Relaxed structures from a DFT study of Cd on Ga's site at the threading edge (a-type) dislocation in GaN (P63mc)

They can include metastable forms and reference structures, such as a clean host or a free molecule. Learned potentials proposed many of the starting structures, and made any amorphous part.

The defect in the dipole's cell (CdGa339N340, charge -1), relaxed in r2SCAN:
680
Lattice="27.1075 0 -0.0001 1.6682 27.6389 -0.0003 0 0 10.3674" pbc="T T T"
Ga 26.194 0.339 0.004
Ga 2.501 0.522 0.002
Ga 5.907 0.684 0.001
Ga 9.276 0.687 -0.001
Ga 0.716 3.08 0
Ga 4.135 3.276 0
Ga 7.6 3.457 0
Ga 24.299 8.397 -0.001
Ga 27.411 8.514 0
Ga 3.333 8.728 0
Ga 25.776 11.234 0
Ga 1.527 17.16 0.002
Ga 4.559 17.344 0
Ga 7.644 17.415 0
Ga 10.735 17.382 -0.001
Ga 26.981 19.864 0.004
Ga 6.056 20.153 0
Ga 9.21 20.172 0
Ga 20.824 22.392 0.008
Ga 28.115 22.667 0.002
Ga 4.331 22.831 0.001
Ga 7.605 22.902 -0.001
Ga 26.195 25.215 0
Ga 2.531 25.419 0
Ga 5.915 25.573 0
Ga 9.25 25.623 -0.001
Ga 24.046 19.383 0.09
N 18.033 8.446 1.946
N 21.162 8.376 1.947
N 24.3 8.401 1.947
N 27.414 8.525 1.947
N 14.946 8.6 1.945
N 3.339 8.749 1.941
N 11.935 8.812 1.935
N 6.163 9.155 1.893
N 9.121 9.198 1.887
N 19.645 11.189 1.937
N 22.711 11.152 1.937
N 25.767 11.249 1.939
N 16.619 11.355 1.94
N 1.657 11.478 1.94
N 13.628 11.563 1.938
N 4.59 11.787 1.926
N 10.695 11.838 1.923
N 7.637 11.932 1.919
N 21.186 13.916 1.922
N 24.22 13.955 1.927
N 18.196 14.105 1.931
N 27.194 14.21 1.938
N 15.214 14.325 1.937
N 3.058 14.476 1.937
N 12.235 14.542 1.934
N 6.099 14.638 1.934
N 9.185 14.657 1.933
N 22.7 16.608 1.893
N 19.759 16.828 1.914
N 25.633 16.924 1.936
N 16.798 17.085 1.933
N 1.502 17.189 1.942
N 13.795 17.274 1.938
N 4.548 17.356 1.941
N 7.642 17.422 1.941
N 10.738 17.393 1.94
N 21.368 19.563 1.902
N 23.999 19.605 1.939
N 18.474 19.829 1.921
N 26.94 19.885 1.946
N 15.446 19.997 1.937
N 2.915 20.054 1.943
N 12.347 20.117 1.944
N 6.053 20.151 1.947
N 9.207 20.171 1.946
N 19.436 0.173 1.968
N 22.789 0.17 1.966
N 16.064 0.299 1.964
N 26.191 0.3 1.967
N 2.5 0.489 1.966
N 12.668 0.493 1.964
N 5.907 0.662 1.97
N 9.275 0.667 1.97
N 17.811 2.933 1.962
N 21.127 2.879 1.961
N 24.451 2.917 1.963
N 0.716 3.048 1.965
N 14.461 3.069 1.962
N 4.135 3.243 1.969
N 11.057 3.27 1.968
N 7.599 3.448 1.982
N 19.515 5.629 1.956
N 22.771 5.615 1.957
N 16.25 5.721 1.958
N 26.048 5.682 1.959
N 2.266 5.836 1.964
N 12.944 5.885 1.962
N 5.681 6.109 1.976
N 9.535 6.159 1.973
N 20.861 22.368 1.969
N 17.435 22.607 1.954
N 28.083 22.643 1.965
N 4.321 22.811 1.958
N 14.128 22.779 1.953
N 7.601 22.888 1.956
N 10.861 22.876 1.954
N 22.761 25.049 1.977
N 19.34 25.162 1.965
N 26.205 25.17 1.973
N 2.537 25.387 1.962
N 15.935 25.369 1.959
N 5.916 25.548 1.962
N 12.575 25.539 1.961
N 9.249 25.603 1.962
N 24.528 22.33 2.214
Ga 19.846 18.665 2.549
Ga 19.459 2.019 2.591
Ga 22.793 2.015 2.591
Ga 16.11 2.14 2.591
Ga 26.16 2.138 2.593
Ga 2.459 2.325 2.596
Ga 12.721 2.335 2.593
Ga 5.894 2.517 2.599
Ga 9.301 2.526 2.597
Ga 21.139 4.719 2.591
Ga 17.861 4.773 2.59
Ga 24.422 4.756 2.592
Ga 0.636 4.882 2.593
Ga 14.557 4.907 2.59
Ga 4.027 5.077 2.599
Ga 11.176 5.109 2.595
Ga 7.588 5.311 2.635
Ga 19.577 7.468 2.592
Ga 22.739 7.453 2.592
Ga 25.898 7.518 2.594
Ga 16.436 7.559 2.592
Ga 1.911 7.659 2.596
Ga 13.347 7.709 2.592
Ga 4.936 7.874 2.597
Ga 10.346 7.917 2.592
Ga 21.169 10.21 2.59
Ga 24.266 10.235 2.592
Ga 18.086 10.283 2.591
Ga 15.055 10.444 2.59
Ga 27.334 10.362 2.594
Ga 3.228 10.59 2.591
Ga 12.064 10.653 2.587
Ga 6.147 10.95 2.59
Ga 9.147 10.984 2.587
Ga 19.645 13.015 2.586
Ga 22.713 12.975 2.587
Ga 25.773 13.077 2.591
Ga 16.641 13.197 2.585
Ga 1.651 13.321 2.59
Ga 13.657 13.409 2.586
Ga 4.618 13.602 2.592
Ga 10.682 13.648 2.59
Ga 7.646 13.732 2.59
Ga 21.176 15.723 2.576
Ga 24.244 15.765 2.585
Ga 18.208 15.942 2.578
Ga 27.198 16.051 2.592
Ga 15.24 16.172 2.584
Ga 3.069 16.307 2.592
Ga 12.236 16.37 2.589
Ga 6.109 16.458 2.592
Ga 9.183 16.477 2.591
Ga 22.689 18.379 2.565
Ga 25.551 18.765 2.61
Ga 16.909 18.932 2.581
Ga 1.421 19.032 2.591
Ga 13.865 19.111 2.586
Ga 4.505 19.188 2.59
Ga 10.764 19.224 2.589
Ga 7.633 19.252 2.59
Ga 22.604 21.192 2.575
Ga 19.06 21.605 2.565
Ga 26.402 21.677 2.567
Ga 15.73 21.817 2.577
Ga 2.691 21.878 2.576
Ga 12.468 21.947 2.584
Ga 5.978 21.982 2.587
Ga 9.227 22.004 2.587
Ga 21.028 24.203 2.578
Ga 24.501 24.199 2.602
Ga 17.589 24.434 2.581
Ga 27.97 24.469 2.581
Ga 4.257 24.642 2.588
Ga 14.218 24.613 2.585
Ga 7.591 24.724 2.589
Ga 10.897 24.713 2.588
Ga 22.781 26.907 2.591
Ga 19.396 27.007 2.588
Ga 26.178 27.018 2.581
Ga 2.494 27.219 2.591
Ga 15.996 27.206 2.588
Ga 5.899 27.389 2.592
Ga 9.258 27.45 2.592
Ga 12.608 27.383 2.59
Ga 7.654 8.445 2.718
N 21.139 4.737 4.549
N 17.864 4.788 4.549
N 24.422 4.78 4.55
N 19.579 7.468 4.539
N 22.738 7.457 4.539
N 25.893 7.521 4.539
N 16.445 7.553 4.537
N 1.896 7.654 4.535
N 13.369 7.694 4.532
N 4.905 7.852 4.526
N 10.385 7.888 4.521
N 7.66 8.152 4.512
N 21.168 10.201 4.532
N 24.271 10.226 4.533
N 18.08 10.268 4.532
N 27.343 10.347 4.533
N 15.048 10.422 4.532
N 3.239 10.573 4.531
N 12.057 10.631 4.527
N 6.165 10.906 4.508
N 9.135 10.942 4.504
N 19.634 12.994 4.522
N 22.718 12.96 4.524
N 25.791 13.057 4.527
N 16.625 13.17 4.527
N 1.666 13.304 4.532
N 13.641 13.383 4.529
N 4.636 13.576 4.524
N 10.668 13.624 4.522
N 7.649 13.709 4.519
N 21.17 15.695 4.503
N 24.266 15.738 4.511
N 18.19 15.907 4.516
N 27.2 16.043 4.533
N 15.225 16.145 4.528
N 3.081 16.286 4.532
N 12.225 16.349 4.53
N 6.116 16.441 4.53
N 9.18 16.461 4.53
N 22.727 18.334 4.475
N 19.803 18.601 4.478
N 25.53 18.786 4.543
N 16.899 18.904 4.526
N 1.43 19.011 4.536
N 13.86 19.095 4.534
N 4.512 19.176 4.538
N 7.636 19.244 4.538
N 10.762 19.215 4.537
N 22.338 21.105 4.548
N 19.031 21.605 4.543
N 26.578 21.702 4.545
N 15.726 21.82 4.543
N 2.74 21.885 4.54
N 5.992 21.989 4.546
N 9.232 22.01 4.545
N 12.469 21.952 4.545
N 17.587 24.462 4.55
N 14.216 24.635 4.55
N 26.201 27.103 4.548
N 19.46 2.043 4.556
N 22.795 2.05 4.556
N 16.109 2.166 4.554
N 26.168 2.188 4.554
N 2.466 2.367 4.559
N 12.72 2.365 4.558
N 5.899 2.545 4.568
N 9.3 2.55 4.568
N 0.635 4.912 4.551
N 14.564 4.924 4.55
N 4.026 5.108 4.561
N 11.182 5.133 4.559
N 7.597 5.324 4.594
N 21.033 24.226 4.561
N 24.568 24.336 4.585
N 28.005 24.527 4.552
N 4.272 24.673 4.552
N 7.597 24.744 4.552
N 10.898 24.731 4.551
N 22.787 26.938 4.564
N 19.396 27.033 4.558
N 15.992 27.237 4.554
N 2.508 27.271 4.555
N 5.908 27.423 4.558
N 12.606 27.41 4.557
N 9.261 27.474 4.558
Ga 21.351 19.473 5.119
Ga 19.444 0.188 5.182
Ga 22.796 0.198 5.186
Ga 16.07 0.32 5.181
Ga 26.204 0.353 5.185
Ga 2.505 0.527 5.185
Ga 12.67 0.521 5.181
Ga 5.909 0.684 5.184
Ga 9.277 0.687 5.183
Ga 17.814 2.948 5.181
Ga 21.128 2.897 5.182
Ga 24.452 2.943 5.183
Ga 0.718 3.084 5.183
Ga 14.465 3.091 5.18
Ga 4.136 3.278 5.183
Ga 11.059 3.3 5.18
Ga 7.6 3.458 5.183
Ga 19.517 5.636 5.18
Ga 22.77 5.625 5.18
Ga 16.257 5.726 5.177
Ga 26.044 5.696 5.18
Ga 2.26 5.852 5.176
Ga 12.953 5.892 5.171
Ga 5.682 6.134 5.173
Ga 9.531 6.187 5.168
Ga 18.035 8.437 5.181
Ga 21.162 8.373 5.181
Ga 24.299 8.398 5.182
Ga 27.411 8.516 5.184
Ga 14.953 8.583 5.18
Ga 3.332 8.732 5.183
Ga 11.946 8.788 5.179
Ga 6.199 9.1 5.163
Ga 9.096 9.142 5.159
Ga 22.713 11.144 5.182
Ga 19.64 11.177 5.18
Ga 25.776 11.238 5.184
Ga 16.611 11.335 5.179
Ga 1.666 11.463 5.181
Ga 13.621 11.54 5.178
Ga 4.612 11.761 5.178
Ga 10.678 11.81 5.176
Ga 7.64 11.908 5.175
Ga 21.182 13.903 5.176
Ga 24.232 13.943 5.181
Ga 18.183 14.082 5.174
Ga 27.204 14.202 5.181
Ga 15.202 14.302 5.177
Ga 3.075 14.458 5.182
Ga 12.221 14.52 5.18
Ga 6.108 14.623 5.181
Ga 9.18 14.643 5.18
Ga 22.705 16.597 5.166
Ga 19.752 16.801 5.165
Ga 25.622 16.932 5.184
Ga 16.794 17.061 5.173
Ga 1.51 17.177 5.185
Ga 4.553 17.345 5.185
Ga 13.79 17.256 5.18
Ga 7.641 17.415 5.183
Ga 10.733 17.382 5.183
Ga 23.925 19.614 5.239
Ga 18.497 19.8 5.17
Ga 26.942 19.887 5.195
Ga 15.457 19.986 5.178
Ga 2.913 20.054 5.187
Ga 12.352 20.112 5.181
Ga 6.051 20.152 5.184
Ga 9.208 20.172 5.183
Ga 20.877 22.348 5.154
Ga 17.447 22.618 5.166
Ga 28.175 22.694 5.186
Ga 4.336 22.832 5.181
Ga 14.135 22.792 5.176
Ga 7.606 22.902 5.182
Ga 10.865 22.888 5.18
Ga 22.781 25.063 5.199
Ga 19.357 25.174 5.18
Ga 26.269 25.285 5.201
Ga 2.551 25.433 5.186
Ga 15.942 25.393 5.179
Ga 5.92 25.575 5.183
Ga 9.251 25.623 5.183
Ga 12.578 25.559 5.181
Ga 25.051 22.627 5.316
N 21.31 19.469 7.044
N 19.439 0.168 7.148
N 16.067 0.295 7.147
N 26.208 0.327 7.148
N 2.508 0.498 7.149
N 12.668 0.494 7.147
N 17.812 2.931 7.144
N 21.126 2.88 7.145
N 24.452 2.921 7.147
N 0.722 3.058 7.147
N 14.462 3.068 7.146
N 19.514 5.629 7.14
N 22.771 5.616 7.14
N 16.25 5.72 7.141
N 26.049 5.684 7.143
N 2.269 5.84 7.147
N 12.944 5.884 7.145
N 18.033 8.446 7.13
N 21.161 8.377 7.13
N 24.3 8.402 7.131
N 27.414 8.527 7.131
N 14.946 8.599 7.129
N 3.338 8.752 7.124
N 11.935 8.812 7.119
N 6.164 9.156 7.077
N 9.121 9.198 7.071
N 19.645 11.188 7.121
N 22.711 11.153 7.121
N 25.766 11.251 7.123
N 16.618 11.352 7.123
N 1.655 11.482 7.123
N 13.627 11.562 7.121
N 4.59 11.787 7.109
N 10.695 11.837 7.106
N 7.637 11.932 7.103
N 21.186 13.915 7.106
N 24.221 13.958 7.111
N 18.192 14.097 7.114
N 27.189 14.221 7.121
N 15.213 14.323 7.12
N 3.058 14.476 7.12
N 12.234 14.541 7.118
N 6.099 14.637 7.118
N 9.185 14.657 7.117
N 22.701 16.602 7.079
N 19.747 16.81 7.098
N 25.618 16.958 7.119
N 16.794 17.081 7.116
N 1.505 17.189 7.123
N 13.793 17.274 7.122
N 4.549 17.354 7.125
N 7.642 17.421 7.125
N 10.737 17.393 7.124
N 23.943 19.72 7.142
N 18.459 19.82 7.108
N 26.962 19.89 7.117
N 15.437 19.998 7.12
N 2.924 20.056 7.13
N 12.344 20.117 7.127
N 6.057 20.151 7.13
N 9.208 20.171 7.13
N 20.809 22.35 7.127
N 17.416 22.611 7.129
N 28.191 22.674 7.132
N 4.35 22.817 7.137
N 14.123 22.781 7.135
N 7.61 22.89 7.138
N 10.863 22.877 7.137
N 19.345 25.152 7.148
N 2.56 25.406 7.147
N 15.934 25.37 7.142
N 12.575 25.54 7.144
N 5.924 25.553 7.146
N 9.251 25.605 7.146
N 22.795 0.172 7.153
N 5.91 0.665 7.154
N 9.276 0.668 7.153
N 4.138 3.247 7.152
N 11.058 3.27 7.151
N 7.6 3.45 7.165
N 5.683 6.111 7.159
N 9.535 6.159 7.156
N 24.939 22.519 7.158
N 22.769 25.034 7.157
N 26.278 25.249 7.151
Ga 22.713 18.374 7.718
Ga 19.46 2.016 7.774
Ga 22.792 2.019 7.776
Ga 16.111 2.138 7.774
Ga 26.168 2.154 7.78
Ga 2.463 2.331 7.781
Ga 12.721 2.335 7.777
Ga 5.896 2.519 7.783
Ga 9.302 2.527 7.781
Ga 21.138 4.72 7.775
Ga 17.862 4.772 7.774
Ga 24.422 4.759 7.776
Ga 0.639 4.888 7.778
Ga 14.558 4.906 7.773
Ga 4.029 5.08 7.783
Ga 11.177 5.109 7.778
Ga 7.589 5.312 7.819
Ga 19.576 7.468 7.775
Ga 22.739 7.454 7.776
Ga 25.898 7.52 7.777
Ga 16.437 7.558 7.775
Ga 1.911 7.661 7.78
Ga 13.347 7.708 7.776
Ga 4.935 7.875 7.78
Ga 10.346 7.917 7.776
Ga 21.169 10.21 7.774
Ga 24.266 10.236 7.776
Ga 18.086 10.282 7.774
Ga 15.054 10.443 7.774
Ga 27.333 10.364 7.777
Ga 3.227 10.593 7.774
Ga 12.064 10.652 7.771
Ga 6.147 10.951 7.773
Ga 9.146 10.984 7.771
Ga 19.644 13.014 7.77
Ga 22.714 12.976 7.77
Ga 25.773 13.079 7.773
Ga 16.638 13.193 7.77
Ga 1.647 13.327 7.771
Ga 13.656 13.408 7.77
Ga 4.618 13.601 7.775
Ga 10.681 13.648 7.773
Ga 7.646 13.731 7.774
Ga 21.174 15.72 7.76
Ga 24.25 15.769 7.767
Ga 18.198 15.93 7.764
Ga 27.188 16.068 7.766
Ga 15.236 16.17 7.768
Ga 3.069 16.305 7.776
Ga 12.235 16.369 7.773
Ga 6.11 16.457 7.776
Ga 9.183 16.476 7.775
Ga 19.803 18.628 7.758
Ga 25.52 18.825 7.757
Ga 16.892 18.927 7.766
Ga 1.429 19.025 7.777
Ga 13.859 19.11 7.77
Ga 4.511 19.185 7.775
Ga 10.763 19.223 7.773
Ga 7.635 19.25 7.774
Ga 22.199 21.047 7.761
Ga 18.996 21.604 7.752
Ga 26.58 21.698 7.783
Ga 15.716 21.817 7.761
Ga 2.742 21.883 7.778
Ga 12.466 21.947 7.768
Ga 5.993 21.982 7.773
Ga 9.231 22.004 7.771
Ga 21.03 24.196 7.768
Ga 24.576 24.28 7.789
Ga 17.584 24.436 7.766
Ga 28.003 24.49 7.776
Ga 4.269 24.647 7.774
Ga 14.216 24.614 7.769
Ga 7.595 24.726 7.773
Ga 10.898 24.714 7.772
Ga 22.783 26.904 7.778
Ga 19.398 27.003 7.77
Ga 26.204 27.059 7.79
Ga 2.504 27.233 7.778
Ga 15.995 27.206 7.772
Ga 5.904 27.393 7.777
Ga 12.609 27.384 7.774
Ga 9.26 27.451 7.776
Ga 7.654 8.444 7.902
N 22.723 18.343 9.638
N 19.453 2.056 9.738
N 22.795 2.053 9.74
N 16.106 2.171 9.737
N 26.168 2.183 9.741
N 2.465 2.364 9.744
N 12.718 2.367 9.741
N 21.139 4.739 9.733
N 17.862 4.793 9.732
N 24.422 4.779 9.734
N 0.635 4.91 9.736
N 14.563 4.926 9.734
N 4.026 5.106 9.745
N 11.181 5.134 9.743
N 19.578 7.47 9.723
N 22.738 7.457 9.723
N 25.893 7.52 9.722
N 16.445 7.555 9.72
N 1.896 7.651 9.718
N 13.369 7.695 9.715
N 4.906 7.849 9.709
N 10.386 7.888 9.704
N 7.662 8.15 9.696
N 21.168 10.201 9.716
N 24.271 10.225 9.717
N 18.08 10.269 9.715
N 27.344 10.344 9.717
N 15.049 10.424 9.716
N 3.242 10.568 9.714
N 12.058 10.632 9.711
N 6.167 10.904 9.692
N 9.136 10.942 9.688
N 19.635 12.996 9.706
N 22.717 12.958 9.707
N 25.792 13.052 9.71
N 16.628 13.173 9.711
N 1.676 13.291 9.713
N 13.643 13.384 9.713
N 4.642 13.571 9.708
N 10.67 13.624 9.706
N 7.651 13.708 9.703
N 21.171 15.698 9.686
N 24.267 15.733 9.696
N 18.197 15.914 9.702
N 27.23 16.01 9.708
N 15.228 16.146 9.712
N 3.096 16.273 9.715
N 12.226 16.35 9.714
N 6.122 16.44 9.714
N 9.182 16.461 9.714
N 19.84 18.625 9.683
N 25.613 18.704 9.691
N 16.906 18.904 9.709
N 1.465 18.978 9.72
N 13.863 19.095 9.718
N 4.523 19.173 9.721
N 7.64 19.244 9.722
N 10.764 19.214 9.721
N 22.242 21.192 9.694
N 19.005 21.618 9.726
N 26.643 21.617 9.708
N 15.719 21.822 9.728
N 2.742 21.887 9.74
N 5.994 21.99 9.732
N 9.232 22.01 9.73
N 12.467 21.952 9.729
N 21.013 24.253 9.741
N 24.508 24.436 9.71
N 17.579 24.467 9.733
N 27.986 24.513 9.743
N 14.213 24.636 9.734
N 4.268 24.672 9.738
N 7.596 24.745 9.736
N 10.897 24.732 9.735
N 19.387 27.046 9.739
N 22.762 26.977 9.745
N 15.988 27.241 9.737
N 2.505 27.264 9.742
N 5.907 27.422 9.743
N 12.604 27.41 9.741
N 9.26 27.474 9.742
N 5.899 2.544 9.752
N 9.299 2.55 9.751
N 7.596 5.323 9.777
N 26.201 27.089 9.753
Ga 6.2 9.098 10.347
Ga 9.097 9.142 10.342
Ga 22.704 16.594 10.349
Cd 24.501 22.279 10.317
Ga 19.433 0.204 10.366
Ga 22.794 0.196 10.363
Ga 16.064 0.326 10.365
Ga 12.668 0.522 10.366
Ga 21.127 2.898 10.365
Ga 24.453 2.941 10.366
Ga 17.81 2.954 10.364
Ga 14.462 3.094 10.363
Ga 11.058 3.3 10.364
Ga 19.517 5.637 10.363
Ga 22.77 5.625 10.364
Ga 16.255 5.729 10.36
Ga 26.044 5.694 10.363
Ga 2.26 5.849 10.36
Ga 12.951 5.893 10.355
Ga 5.682 6.132 10.356
Ga 9.53 6.188 10.352
Ga 18.035 8.439 10.364
Ga 21.161 8.373 10.365
Ga 14.953 8.585 10.364
Ga 11.947 8.789 10.363
Ga 22.713 11.143 10.365
Ga 19.64 11.178 10.364
Ga 16.612 11.337 10.363
Ga 1.67 11.455 10.365
Ga 13.621 11.541 10.362
Ga 4.614 11.757 10.361
Ga 10.679 11.81 10.359
Ga 7.641 11.908 10.359
Ga 21.183 13.904 10.361
Ga 24.232 13.937 10.365
Ga 18.186 14.087 10.36
Ga 27.216 14.181 10.364
Ga 15.203 14.303 10.361
Ga 3.081 14.45 10.366
Ga 12.222 14.521 10.364
Ga 6.11 14.622 10.365
Ga 9.181 14.642 10.364
Ga 19.76 16.815 10.353
Ga 25.662 16.874 10.365
Ga 16.797 17.063 10.359
Ga 13.791 17.256 10.364
Ga 21.396 19.514 10.363
Ga 18.505 19.806 10.356
Ga 15.461 19.986 10.363
Ga 2.922 20.052 10.366
Ga 12.354 20.112 10.366
Ga 17.433 22.625 10.361
Ga 14.131 22.792 10.362
Ga 10.865 22.888 10.365
Ga 22.781 25.099 10.364
Ga 19.347 25.19 10.363
Ga 15.938 25.396 10.363
Ga 12.576 25.56 10.365
